DFT results

At the r²SCAN, Reuss's bound at 300 K level, MgAs2O6 (space group P-31m) shows a r2SCAN-calculated K_Reuss at 300 K of 131.5 GPa.